Simulation summary

crystal; case; method; remark; core-level Mo 3d5/2 binding energy (from the Fermi level, calibrated to one measured line) [eV]; core-level Mo 3d5/2 binding-energy shift (relative to the substrate's own line) [eV]; initial-state part of the Mo 3d5/2 shift (relative to the substrate's own line) [eV]; final-state (screening) part of the Mo 3d5/2 shift (relative to the substrate's own line) [eV]
bare Mo(110); "surface Mo atom (bonded to 10 Mo, and to Cl and Mo of the adsorbate; 0.1 Å above the adsorbate-free surface's top heavy atom; one of 2 alike) beside the adsorbed product of the step MoOCl4 → MoOCl3* + Cl*, coverage 0.89 per nm²"; r2SCAN ΔSCF on r2SCAN+rVV10 geometries; "its lab check passed, but had no case like this; the product may have lower forms"; 227.78; -0.12; -0.08; -0.04